At the MACE-MPA-0 (machine-learned potential) level, AlGaB2N4 [P-42m] shows a bulk modulus of 230 GPa.